Simulation summary

## HfNbAlC (10-10) surface (P-3m1), 5.5 Å thick
DFT-PBE results
surface energy: 2.4 J/m²

## rocksalt rubidium bromide (110) surface, 9.7 Å thick
SevenNet-l3i5 (machine-learned potential) results
surface energy: 0.2 J/m²

## SnGe2SeTe2 (11-20) surface (P3m1), 8.5 Å thick
rSCAN results
remark: doubtful: it includes the strain energy of another functional's geometry
surface energy: 0.2 J/m²

## La2SO6 (C2/c), (001) surface, 8.1 Å film
DFT (LDA) results
remark: doubtful: it includes the strain energy of another functional's geometry
surface energy: 0.9 J/m²

## NiFe (100) surface (Pmmn), 7.5 Å thick
PET-OMat-S (machine-learned potential) results
surface energy: 2.4 J/m²

## beta-Y2Si2O7 (C2/m), (110) surface, 5.4 Å film
DFT-r2SCAN results
surface energy: 1.2 J/m²

## HfNiGeSi (100) surface (Pmn2_1), 3.9 Å thick
DFT-PBEsol results
surface energy: 1.5 J/m²

## ordered Hf0.5Ti0.5O2 (100) surface (I-4m2), 3.9 Å thick
DFT (LDA) results
surface energy: 1.0 J/m²

## Ca4CTeI2 (010) surface (C2/m), 6.2 Å thick
DFT-PBEsol results
remark: doubtful: it includes the strain energy of another functional's geometry
surface energy: 0.6 J/m²

## CsGaS2-mC16 (001) surface, 11.0 Å thick
DFT-PBEsol results
remark: doubtful: it includes the strain energy of another functional's geometry
surface energy: 0.4 J/m²

## FeNiB2 (010) surface (Amm2), 5.8 Å thick
CHGNet 0.3.0 (machine-learned potential) results
surface energy: 1.6 J/m²

## LaCu2Si2 (100) surface (I4/mmm), 8.2 Å thick
DFT-PBEsol results
surface energy: 1.6 J/m²

## ordered Zr0.5Ti0.5Si (100) surface (Pmn2_1), 3.7 Å thick
DFT-PBE results
remark: doubtful: it includes the strain energy of another functional's geometry
surface energy: 1.9 J/m²

## Bi4S3Te3 (Cm), (010) surface, 8.4 Å film
DFT (LDA) results
remark: doubtful: it includes the strain energy of another functional's geometry
surface energy: 0.7 J/m²

## zincblende cadmium(II) oxide (110) surface, 7.2 Å thick
SevenNet-0 (machine-learned potential) results
surface energy: 0.6 J/m²
experimental value: CdO (Fm-3m): mean surface energy = 0.5 J/m² (rough surface enthalpy from heat of dissolution of powder, heat of solution calorimetry)

## Bi2O2S (bismuth oxysulphide) (I4/mmm), (100) surface plane, 5.7 Å thick
DFT (LDA) results
surface energy: 1.0 J/m²

## Hg2Zn3S4Se (Imm2), (010) surface, 5.9 Å film
PET-MAD-S 1.6 (machine-learned potential) results
surface energy: 0.4 J/m²

## rocksalt zirconium mononitride (110) surface, 6.5 Å thick
PET-OMat-S (machine-learned potential) results
surface energy: 2.3 J/m²

## SbPO4 (antimony(III) phosphate) (P2_1/m), (010) surface plane, 18.2 Å thick
PBE+D3 results
remark: doubtful: it includes the strain energy of another functional's geometry
surface energy: 0.4 J/m²

## CoAu (110) surface (P4/mmm), 5.9 Å thick
DFT-PBE results
surface energy: 1.4 J/m²

## BaNiS2 (P4/nmm), (100) surface, 8.8 Å film
PET-OMAD-S (machine-learned potential) results
surface energy: 0.7 J/m²

## ZnSiN2 (P3m1), (11-20) surface, 7.6 Å film
PET-MAD-S 1.6+D3(BJ) (machine-learned potential) results
surface energy: 1.5 J/m²

## CrB-type calcium monosilicide (001) surface (Cmcm), 11.7 Å thick
DFT-PBEsol results
remark: doubtful: it includes the strain energy of another functional's geometry
surface energy: 0.9 J/m²

## Ca2PbF6 (10-10) surface (P-3m1), 7.0 Å thick
DFT-PBE results
surface energy: 0.5 J/m²